First-principles data

r²SCAN predicts that ordered Ta0.5Nb0.5IrGe (Pm) has an electron effective mass of 0.30 m_e. r²SCAN+rVV10 predicts that Ag4Ba4Si2Te9 (Pbam) has an electron effective mass of 0.39 m_e. r²SCAN predicts that SnLaF7 (P21/c) has an electron effective mass of 0.98 m_e. r²SCAN+rVV10 predicts that C10H15NO2 (P-1) has an electron effective mass of 22.00 m_e.